DFT results

G0W0@r²SCAN predicts that triclinic B<sub>2</sub>P<sub>2</sub>O<sub>7</sub>F<sub>2</sub> (space group P-1, triclinic) has a theoretical least direct gap by G0W0 with spin-orbit coupling of 11.39 eV and a theoretical excess of the least direct gap over the band gap by G0W0 with spin-orbit coupling of 0.00 eV.